Calculated properties

With DFT-r2SCAN, we obtain for MnPd<sub>3</sub>Ge<sub>2</sub> in No. 62 an E<sub>form</sub> of -0.47 eV per atom.